First-principles data

With r2SCAN, we obtain for trigonal InCu$_2$ScO$_4$ (space group P-3m1, No. 164) a ΔE$_f$ of -1.96 eV atom⁻¹.
With PBE, we obtain for orthorhombic PdFe$_3$ (space group Cmmm, No. 65) (at p = 3 GPa) a N(E) within ~0.2 eV of E$_F$ of 0.824 states/eV per atom, an avg. Fermi velocity v$_F$ of 3.424 10⁵ m/s, a spin polarization P close to the Fermi level of -46.94 %, a maximum spin magnetic moment on a single atom of 2.728 μ_B and a H − H(Pm-3m) of -15.33 meV/atom.
Calculations on Pt3S2Se4 (space group C2/m) (C2/m order with 50% unlike pairs) with PET-OMAD-S (machine-learned potential) (remark: doubtful: it includes the strain energy of another functional's geometry) yield a ΔE$_f$ of -0.41 eV atom⁻¹.
Calculations on monoclinic MgSr$_2$B$_2$O$_6$ (space group C2/m, No. 12) with PBE (remark: doubtful: it includes the strain energy of another functional's geometry) yield a ΔE$_f$ of -2.81 eV atom⁻¹.
Calculations on K4CdP2 (space group R-3m) with SevenNet-l3i5 (machine-learned potential) yield an average volume per atom of 36.6 Å3/atom.
With PBE, we obtain for cubic ordered BaZr$_{0.5}$Ti$_{0.5}$O$_3$ (space group Fm-3m, No. 225) (remark: without LO-TO splitting) a top zone-centre optical mode of 749 1/cm.
Calculations on monoclinic ordered In$_{0.6}$Ga$_{0.2}$Al$_{0.2}$Sb (space group Cm, No. 8) ((100) in-plane biaxial strain of +1.5%) with PBE yield an E$_{strained}$ − E$_{unstrained}$ of 3.517 meV/atom and an avg. in-plane stress (+ = tension) of 1.121 GPa.
Calculations on monoclinic Al$_3$Cu$_3$Ni$_2$ (space group C2/m, No. 12) with vdW-DF-cx yield an average volume per atom of 12.2 Å3/atom.
Calculations on cubic Ni$_{12}$Pd$_8$W$_3$Si$_6$ (space group Fm-3m, No. 225) with PBE yield a maximum spin magnetic moment on a single atom of 0.000 μ_B.
With PBE+rVV10L, we obtain for orthorhombic CuSrBaO$_3$ (space group Imm2, No. 44) (remark: doubtful: it includes the strain energy of another functional's geometry) a ΔE$_f$ of -2.03 eV atom⁻¹.
With PET-OMat-S (machine-learned potential), we obtain for tetragonal Ta$_2$CaO$_6$ (space group P4$_2$/mnm, No. 136) a compression modulus of 173 GPa.
Calculations on tetragonal Bi$_6$GaIn$_5$ (space group P-4m2, No. 115) ((100) in-plane biaxial strain of -1.5%) with PET-OMAD-S (machine-learned potential) yield an average volume per atom of 28.1 Å3/atom.
Calculations on rhombohedral ZrFe$_2$BaO$_6$ (space group R3, No. 146) with PBEsol yield an average volume per atom of 12.0 Å3/atom.
With r2SCAN, we obtain for trigonal ordered GaP$_{0.5}$As$_{0.5}$ (space group P3m1, No. 156) ((0001)-plane biaxial strain: +4.5%, cell clamped out of plane) a m$_e$* of 0.06 m0.
Calculations on orthorhombic AgCoC$_2$ (space group Amm2, No. 38) with PBE yield an average volume per atom of 10.9 Å3/atom.
Calculations on monoclinic ZnMg$_5$S$_6$ (space group C2/m, No. 12) with r2SCAN yield an average volume per atom of 17.3 Å3/atom.